Simulation summary

[r²SCAN+rVV10] Na2InSn in #164: bandwidth of hyperbolic dispersion = 0.00 eV, CIELAB chroma C*_ab = 10, lightness L* = 77, red–green coordinate a* = 2, b* = -9, minimum plasma frequency over polarization directions = 1.60 eV
[r2SCAN] Li4Mg3O in #164: density = 1.51 g cm⁻³, formation energy ΔE_cp relative to the most competing phases = 137 meV per atom, cohesive energy per atom = 2.43 eV per atom, D(E_F) = 0.25 per eV per atom
[PBEsol] Li2PtSb in #216: atomic volume = 15.5 Å³ per atom
[r²SCAN, of the electrons alone, at long wavelengths] Cs2Na3(CN2)2(N3) in #1: refr. index = 1.633, optical anisotropy Δn = 0.115
[r2SCAN] Sc3ZrIn2N2 in #156: atomic volume = 17.2 Å³ per atom
[r²SCAN+rVV10] ZrTeS in P-3m1: formation energy from the elements = -1.39 eV per atom
[HSE06] Cs2AgCoF6 in #225: computed energy band gap = 4.12 eV
[r²SCAN, at 0 K, by one route] Li2Si2O5 in #37: spontaneous polarization P_s = 11.1 μC cm⁻²